Calculations on the reaction O-H* + Ru(tmm)(CO)3 → O-Ru(CO)3(tmm·H)* (Ru(tmm)(CO)3 = tricarbonyl(trimethylenemethane)ruthenium) at a full inhibitor layer of (dimethylamino)trimethylsilane (bound by SiMe3(NMe2) + H* → SiC3H9* + C2H7N; 2.8 per nm²), less one molecule per cell, on a-SiO2 slab with 4.1 surface OH per nm² (1.45 nm² periodic slab model) with HSE06-D3(BJ)//r2SCAN+rVV10 (remark: not checked against measurements; one patch of a glass that a learned potential made; the slab has a lower form) yield a ΔE‡ relative to the separated reactants of 1.17 eV, an activation barrier from the adsorbed state of 1.81 eV, a shift of the transition-state energy by the inhibitor, inhibited less uninhibited surface, each at its best site of 1.05 eV and a reaction energy from the separated reactants to the adsorbed products of -0.05 eV.
With r2SCAN+rVV10, we obtain for the reaction Ru(EtCp)(dmpd) → C14H19Ru* + H* (by C-H scission; Ru(EtCp)(dmpd) = (2,4-dimethylpentadienyl)(ethylcyclopentadienyl)ruthenium) at a full inhibitor layer of (dimethylamino)trimethylsilane (bound by SiMe3(NMe2) → SiC5H14N* + ½ H2; 1.9 per nm²) on clean Ru(0001) (1.57 nm² periodic slab model) (remark: not checked against measurements; the inhibitors move aside, over an unknown barrier) a ΔE‡ relative to the separated reactants of 0.40 eV, an activation barrier from the adsorbed state of 1.10 eV, a shift of the transition-state energy by the inhibitor, inhibited less uninhibited surface, each at its best site of 2.05 eV and a reaction energy from the separated reactants to the adsorbed products of -1.01 eV.
With r2SCAN+rVV10, we obtain for the reaction [C2H3O2]* + Ru(tmm)(CO)3 → [C2H3O2]Ru(tmm)(CO)2* + CO (Ru(tmm)(CO)3 = tricarbonyl(trimethylenemethane)ruthenium) at a full inhibitor layer of acetic acid (bound by AcOH + OH* → C2H3O2* + H2O; 5.4 per nm²) on a-Al2O3 slab with 7.2 surface OH per nm² (1.11 nm² periodic slab model) (remark: not checked against measurements; an unconfirmed saddle; one patch of a glass that a learned potential made; the reference layer relaxed to a lower form; the slab has a lower form) a ΔE‡ relative to the separated reactants of 1.22 eV and an activation barrier from the adsorbed state of 1.77 eV.
Calculations on the reaction O-H* + MoOF4 → O-MoOF3* + HF on OH- and NH-terminated β-Si3N4(0001) (6.0 OH/nm², 6.0 NH/nm²) (1.50 nm² periodic slab model) with HSE06-D3(BJ)//r2SCAN+rVV10 (remark: r2SCAN+rVV10 missed its lab check on barriers; from a constrained structure, not a true saddle; the slab has a lower form) yield a ΔE‡ relative to the separated reactants of 0.08 eV.
With rev-vdW-DF2//r2SCAN+rVV10, we obtain for the reaction [C8H10N]* + Ru(EtCp)2 → EtCp* + [C8H10N]Ru(EtCp)* (Ru(EtCp)2 = bis(ethylcyclopentadienyl)ruthenium) at a full inhibitor layer of N,N-dimethylaniline (bound by PhNMe2 → C8H10N* + ½ H2; 2.2 per nm²), less one molecule per cell, on bare TiN(100) (1.78 nm² cell) (remark: not checked against measurements; from a constrained structure, not a true saddle; its electronic state is in doubt) a ΔE‡ relative to the separated reactants of 4.40 eV and an activation barrier from the adsorbed state of 5.60 eV.
With PBE0-D3(BJ) on r2SCAN+rVV10 geometries, we obtain for the reaction Si-F + HCl → Si-Cl + HF of one molecule with one Si-F bond in F-doped silicon oxide (SiOF) with 7 at.% F (amorphous Si36F8O68 model) (for a single 1.58 Å bond chosen for its low-energy transition state, bond lengths at the attacked atom Si–F 1.58 Å and Si–O 1.61, 1.61 and 1.61 Å, departing F bound to 1 Si) (remark: barely checked against measurements; the glass is a bond-switching model; probably about 0.2 eV too low, to judge by coupled cluster on molecules) an ETS (vs. free gas + empty glass) of 1.52 eV and an activation energy relative to the molecule's lowest-energy state next to the bond of 1.87 eV.
Calculations on the reaction O-[C3H9Si]* + MoCl5 → O-MoCl4* + [C3H9Si]Cl at a full inhibitor layer of (dimethylamino)trimethylsilane (bound by SiMe3(NMe2) + H* → SiC3H9* + C2H7N; 2.5 per nm²) on a-HfO2 slab with 6.7 surface OH per nm² (1.19 nm² periodic slab model) with HSE06-D3(BJ)//r2SCAN+rVV10 (remark: not checked against measurements; an unconfirmed saddle; one patch of a glass that a learned potential made; other bonds change too) yield a ΔE‡ relative to the separated reactants of 0.44 eV and an activation barrier from the adsorbed state of 1.38 eV.
Calculations on the reaction [S]* + Ta(NtBu)(NMe2)3 → NMe2* + [S]Ta(NtBu)(NMe2)2* (Ta(NtBu)(NMe2)3 = (tert-butylimido)tris(dimethylamido)tantalum) at a full inhibitor layer of butanethiol (bound by BuSH → C4H9* + S* + ½ H2; 2.7 per nm²) on clean W(110) (1.48 nm² periodic slab model) with rev-vdW-DF2//r2SCAN+rVV10 (remark: not checked against measurements; from a constrained structure, not a true saddle) yield a ΔE‡ relative to the separated reactants of 1.37 eV and an activation barrier from the adsorbed state of 2.19 eV.